We ran r2SCAN on titanium orthosilicate (TiSiO4) in P2 and found that its calculated energy gap is 4.35 eV.
We ran revPBE on a neutral Nb-on-Ti antisite in TiNbAlC in P-3m1 (32-atom cell, from the pure elements) (remark: doubtful: it includes the strain energy of another functional's geometry) and found that its defect formation enthalpy ΔHf is 0.25 eV.
When hexagonal sodium bismuthide (0001) in P63/mmc (slab thickness = 4.8 Å) is calculated with HSE06, the electron affinity (EA) is 2.40 eV.
We ran PBE on the neutral magnesium vacancy (site 4 of 8) in Mg8S7Se in P3m1 (48 atoms per supercell) and found that its average outward displacement of the defect's nearest neighbors is 0.090 Å and its displacement d_max of the most displaced host atom is 0.095 Å.
We ran SevenNet-0 (machine-learned potential) on TiInO3 in R3c and found that its Hill shear modulus is 49.49 GPa, its VRH-averaged elastic modulus E is 131.4 GPa and its highest Γ-point phonon frequency of the simulation cell is 521.5 cm-1.
We ran PBE+D3(BJ) on a sheet of Mo2S3Te in P21/m (1 layer) and found that its E_form is -0.71 eV per atom.
When the (100) face of strontium monosilicide (SrSi) in Cmcm (slab thickness = 4.7 Å) is calculated with LDA, the avg. NN distance rNN is 2.703 Å, the film thickness (nucleus to nucleus) is 3.143 Å and the smallest interatomic separation is 2.369 Å.
We ran MACE-MPA-0 (machine-learned potential) on CuPt in P4/mmm and found that its volume is 13.8 A^3/atom.
We ran PBE on W4Mo (110) in C2/m (slab thickness = 12.7 Å) and found that its density of electronic states g(E) within roughly 0.2 eV on either side of the Fermi level is 0.726 states/eV per atom.
We ran PBE+D3(BJ) on germanium at the phosphorus position (next to 3 Al and 1 Ga) in GaAlP2 in R3m (in-plane biaxial strain of -2.4%, (0001) orientation (pseudocubic {111}), 1-in-16 substitution) (remark: doubtful: the moment doesn't fit the electron count, so bands are partly filled on this k-mesh) and found that its net μ_spin per cell is 0.556 μB and its maximum local spin moment is 0.240 μB.
When L12 Ag3In (111) (slab thickness = 4.9 Å) is calculated with PBE, the work function is 4.19 eV.
We ran r2SCAN on Ni6PGaSn in P-6 and found that its density of electronic states g(E) within roughly 0.4 eV on either side of the Fermi level is 0.300 states/eV per atom.
When LiAg2Ge in Fm-3m is calculated with LDA (remark: doubtful: it includes the strain energy of another functional's geometry), the E_form is -0.17 eV per atom.
When D023 zirconium trialuminide (100) (slab thickness = 10.0 Å) is calculated with PBE (remark: doubtful: it includes the strain energy of another functional's geometry), the surface energy per unit area is 1.67 J/m2.
We ran PBEsol on a neutral H interstitial in ScAl in R-3m (under +4.5% of biaxial strain in the (111) plane, 32-atom cell, Sc-rich) and found that its defect formation enthalpy ΔHf is -0.10 eV.
When MgGeTi2O6 in R3 is calculated with PBEsol+U, the conduction-band effective mass is 2.30 m_0.
When B3P2N in Cmcm is calculated with r2SCAN (remark: doubtful: it includes the strain energy of another functional's geometry), the E_form is -0.37 eV per atom.
We ran rev-vdW-DF2 on magnesium at the lithium position in lithium hydroxide (LiOH) in P4/nmm (1 in every 16 substituted) (remark: doubtful) and found that its c-axis length is 4.500 Å and its volume change per atom is 9.604 %.
We ran RPBE on a neutral lithium interstitial in Sc2AlN3 in Immm (pure-element reservoirs, 30-atom supercell) (remark: doubtful: it includes the strain energy of another functional's geometry) and found that its defect formation enthalpy ΔHf is 2.71 eV.
When ScAg2 (001) in I4/mmm (slab thickness = 9.0 Å) is calculated with optB88-vdW, the surface energy per unit area is 1.55 J/m2.
We ran PBE on YLuAl2O6 in R32 and found that its E_form is -3.31 eV per atom.
We ran PBE on Ni2Cu3 in C2/m and found that its smallest interatomic separation is 2.510 Å.
When a neutral arsenic-on-gallium antisite (site 5 of 5) in InGa5P2As4 in Pm (24 atoms per supercell) is calculated with PBEsol, the average outward displacement of the defect's nearest neighbors is 0.100 Å and the displacement d_max of the most displaced host atom is 0.195 Å.
When Al2CS (11-20) in R3m (slab thickness = 6.9 Å) is calculated with LDA (remark: doubtful: it includes the strain energy of another functional's geometry), the surface energy per unit area is 1.41 J/m2.